Computed values

[HSE06] rutile tin dioxide, Co_Sn, charge -1, spin 2, about D2h symmetry, nucleus: Sn with 6 O at 2.06 to 2.07 Å, 5.86 Å from the atom with the most spin, mean of 4 alike (remark: the isotropic part lacks core polarization): principal ¹¹⁹Sn hyperfine coupling constant of smallest magnitude = 0.90 MHz, intermediate-magnitude principal component of the tin-119 hyperfine interaction = 1.28 MHz, largest-magnitude principal value of the ¹¹⁹Sn hyperfine tensor = 1.32 MHz
[HSE06] wurtzite zinc oxide (P63mc, hexagonal), (Cu_Zn + Sn_Zn) complex, charge +2, spin 1/2, about C1 symmetry, nucleus: Sn with 4 O at 1.95 to 1.96 Å, part of the defect, 3.49 Å from the atom with the most spin (remark: rough, as it's sensitive to the k-mesh; the isotropic part lacks core polarization): principal ¹¹⁹Sn hyperfine coupling constant of smallest magnitude = 4.88 MHz, intermediate-magnitude principal component of the tin-119 hyperfine interaction = 6.74 MHz, largest-magnitude principal value of the ¹¹⁹Sn hyperfine tensor = 7.40 MHz